β-ZrSi (No. 63), uniaxial strain ∥ [001]: -3%, transverse dimensions constant
functional: r²SCAN
mean nearest-neighbor separation: 2.553 Å
shortest Si–X distance (X in the first shell): 2.399 Å
largest Si–ligand distance in the first coordination shell: 2.921 Å

TlInB2O6 (No. 148), (11-20) in-plane biaxial strain of -3%, no out-of-plane cell relaxation
functional: r²SCAN
mean nearest-neighbor separation: 1.523 Å
shortest In–X distance (X in the first shell): 2.105 Å
largest In–ligand distance in the first coordination shell: 2.136 Å

Hf2V3N5 (No. 187), at the lattice parameters of Nb2V3N5
functional: PBEsol
mean nearest-neighbor separation: 2.083 Å
mean Hf-site bond distance (CN = 6): 2.216 Å

V2Ni3Pd3 (No. 69), at the lattice parameters of V2Pd3Au3
functional: r²SCAN
remark: doubtful
mean nearest-neighbor separation: 2.798 Å
mean Ni-site bond distance (CN = 12): 2.822 Å

Ca2ZnNSb (No. 11), at the lattice parameters of Sr2ZnNSb
functional: PBEsol
mean nearest-neighbor separation: 2.277 Å
average Ca-site bond length (first coordination sphere): 2.609 Å

NbSI2 (No. 5), at the lattice parameters of NbSBr2
functional: HSE06+D3
mean nearest-neighbor separation: 2.449 Å
mean I-site bond distance (CN = 2): 2.750 Å

TaS2 (No. 166), +0.75% [11-20]/[0001] shear strain
functional: r2SCAN+D3(BJ)
mean nearest-neighbor separation: 2.465 Å
shortest Ta–X distance (X in the first shell): 2.465 Å
largest Ta–ligand distance in the first coordination shell: 2.465 Å

BiNS2F6 (No. 65), +0.75% [100]/[010] shear strain
functional: HSE06+D3
mean nearest-neighbor separation: 1.840 Å
shortest F–X distance (X in the first shell): 1.989 Å
largest F–ligand distance in the first coordination shell: 2.004 Å